a vacancy of Mo beside O on Se's site in free-standing monolayer 2H-MoSe2 was studied in HSE06 (remark: such sites, shapes and spins missed their lab check), where its Bader charge of the O atom (charge -1) equals -1.01 e, its distance from the O atom to its nearest neighbour, Mo (charge -2) equals 1.92 Å and its Bader charge of the O atom (charge -2) equals -1.00 e.